Computed values

Within rMS-RPBEl, V5Ga3 (I-4m2) is found to have a density of electronic states g(E) within roughly 0.4 eV on either side of the Fermi level of 0.691 states/eV per atom.
GeO₂ (001) (C2/m) (thickness t = 15.1 Å) was studied in HISS, where its electron affinity equals 4.78 eV.
The Vac(C) (q = 0) defect (site 1 of 2) in NbC (P6₃/mmc) (48 atoms per supercell) was studied in HSE06, where its density of electronic states g(E) within roughly 0.4 eV on either side of the Fermi level equals 0.328 states/eV per atom.
V₂Mo (110) (I4/mmm) (thickness t = 6.4 Å) was studied in r2SCAN+SOC, where its workfunction equals 4.84 eV.
Within LDA, a (110) film of MgY₂Sc (slab thickness of about 7 Å) is found to have a computed electronic band gap of 0.00 eV.
The Pb(In) defect (site 3 of 5) in In₅Ga₂P₇ (P1) (site fraction 1/10) was studied in vdW-DF (remark: doubtful: it includes the strain energy of another functional's geometry), where its substitution energy equals 1.35 eV.
Within vdW-DF-cx, Ag₃Cu (112̄0) (R3̄m) (thickness t = 5.6 Å) is found to have a density of electronic states g(E) within roughly 0.2 eV on either side of the Fermi level of 0.355 states/eV per atom.
Cu8Al3 (C2/m) was studied in vdW-DF3-opt1 (remark: doubtful: it includes the strain energy of another functional's geometry), where its E_f equals -0.20 eV per atom.
Sb2Ga2SSe5 (Cm) was studied in r2SCAN+D3(BJ), where its E_f equals -0.42 eV per atom.
The (010) surface of Al5P4As (Cm) (3.9 Å film) was studied in HSE06, where its valence band maximum below the vacuum level equals 6.48 eV.
Within AM05, a sheet of Hf₃S₃Se₂Te (remark: doubtful) is found to have a valence band maximum below the vacuum level of 5.54 eV.
Within HISS, SrScAgSSe₂ (110) (Cmcm) (thickness t = 11.5 Å) is found to have an electron affinity of 2.94 eV.
Within PBEsol, YMoN₃ (010) (P2₁/m) (thickness t = 3.6 Å) is found to have a valence band maximum below the vacuum level of 4.37 eV.
A neutral Cu-on-Nb antisite in NbCu2 (P63/mmc) (36-atom cell, Cu-rich) was studied in LDA (remark: doubtful: it includes the strain energy of another functional's geometry), where its E_form equals 0.57 eV.
The W(Sn) defect in L12 Ni₃Sn (Pm3̄m) (site fraction 1/8) was studied in PBEsol (remark: doubtful), where its substitution energy equals 0.18 eV.
Within HSE12s, VFeSb (112̄0) (P6₃/mmc) (thickness t = 8.7 Å) (remark: doubtful: the result may owe much to the strain of another method's geometry) is found to have a workfunction of 4.39 eV.
Within HSE12s, SrNiGa₃ (100) (I4mm) (thickness t = 8.5 Å) is found to have a workfunction of 3.72 eV.
SrCaGeS4 (Fdd2) was studied in PBEsol, where its hole conductivity effective mass (directional harmonic mean) equals 0.853 m_e and its ΔH_mix relative to Ca₂GeS₄ (Fddd) and Sr₂GeS₄ (Fddd) equals -1.239 meV/atom.
The Vac(F) (q = 0) defect (site 2 of 3) in CsSnF₃ (Pnma) (40 atoms per supercell) was studied in PBEsol, where its computed widest band gap in the vicinity of the Fermi level equals 2.042 eV and its computed energy of the lowest unoccupied state relative to the highest occupied state equals 0.712 eV.
Within mBEEF, the Sn(Ga) defect in NbCr₄Ga (F4̄3m) (site fraction 1/4) is found to have a density of electronic states g(E) within roughly 0.4 eV on either side of the Fermi level of 0.568 states/eV per atom.
La₃BiIn₄O₁₂ (Pm) was studied in r²SCAN, where its volume equals 14.0 Å^3/atom.
Ge3ZnO4 (Pm) was studied in HSE06, where its computed electronic band gap equals 1.94 eV.
YFeGe (I4/mmm) was studied in SevenNet-l3i5 (machine-learned potential), where its elastic tensor component C44 equals 35.83 GPa, its VRH Poisson's ratio equals 0.303, its longitudinal sound speed in the polycrystalline material equals 4.618 km s⁻¹, its shear sound speed (polycrystalline) equals 2.456 km s⁻¹ and its θD from elastic constants equals 312.2 K.
The (100) surface of Mg2AgAlS4 (I-42m) (8.5 Å film) was studied in HSE06, where its valence band maximum below the vacuum level equals 6.91 eV.